First-principles data

compound, space group, system, method, remark, result
InSb (F-43m) with Se on 3.12% of the Sb sites (4.5×10²⁰ cm⁻³), -, "periodic array of neutral dopants, at the undoped r2SCAN+rVV10 lattice, no spin-orbit coupling", DFT (r2SCAN), the same calculation in HSE06 missed its lab check; the sampled k-points may miss some valleys, absorption-edge blueshift for the pristine host with as many added electrons and a uniform compensating background 1.009 eV; optical effective mass for the same electron doping modelled by a uniform neutralising background instead of dopants 0.180 mₑ; unscreened plasma energy Ep of the undoped host with an equal conduction-electron density on a uniform positive background 1.86 eV
β-Ga2O3, C2/m, "chlorine substitutional on oxygen adjacent to a calcium substitutional on gallium, charge 0, on the Ga site with 6 O at 1.94 to 2.07 Å and the O site with 3 Ga at 1.84 to 1.94 Å, atom: Cl with 2 Ga at 2.24 to 2.39 Å, 1 Ca at 2.55 Å and 3 O at 2.74 to 2.85 Å, part of the defect", HSE06 ΔSCF on r2SCAN geometries, "such values missed their lab check, which had only other elements", Cl 2p core-level shift with respect to Cl_O in the +1 charge state -0.49 eV
SF6 on bare h-La2O3(0001), -, 0.83 intact molecules per nm², r2SCAN+rVV10, "at best metastable, as a reacted form is lower in r2SCAN+rVV10", slab deformation energy 0.00 eV; deformation energy of the adsorbate 0.00 eV; interaction energy between the deformed adsorbate and the deformed surface -0.31 eV; nonlocal dispersion contribution to the adsorption energy -0.21 eV
Ni(EtCp) adsorbed on Ni/Si-terminated NiSi(111) precovered with 1.3 (EtCp) per nm², -, 1.54 nm² cell, RPBE//rev-vdW-DF2, the same calculation in rev-vdW-DF2 missed its lab check on clean surfaces; the clean surface's cell may differ in width, adsorption energy difference from the bare surface (positive if weaker) 0.55 eV
isolated slab with 6 metal-atom layers built from bulk antipolar Pbca HfO2 in the (010) orientation, -, "hkl relative to a 10.0 Å × 5.2 Å × 5.0 Å cell, unpassivated", PBEsol on r2SCAN+rVV10 geometries, not checked against measurements; it may have no barrier to the lower form; only metastable, specific surface energy (mean of both faces) 1.81 J/m²; ΔE vs. bulk monoclinic (P21/c) 516.4 meV per cation; absolute difference in E_vac between the top and bottom surfaces 0.00 eV
(31-41) twin in hcp Hf, -, -, DFT (r2SCAN), not checked against measurements, work of separation from the relaxed surface energies of the pristine crystal 3.30 J/m²; ideal brittle fracture energy of the perfect lattice on the GB planes 4.11 J/m²
Al(CH2CHCH2)(C2H5)(ads) → Al(C2H5)(ads) + CH2CHCH2(ads) on Ni2Al3(10-11) with Al termination, -, -, RPBE//rev-vdW-DF2, this method puts whole depositions too far uphill, "reaction energy relative to isolated adsorbed species, without coadsorbate interactions -0.71 eV"
bare RuAl(110), -, "ordered monolayer of the phosphonic acid C2H7O3P (R-PO(OH)2 → RPO3H* + ½ H2, R = ethyl)", BEEF-vdW on rev-vdW-DF2 geometries, this kind of calculation missed its lab check; r2SCAN+rVV10's magnetism here may be an artefact, coverage Γ with the lowest energy per adsorbed molecule (3.19 or 3.99) 3.19 molecules/nm²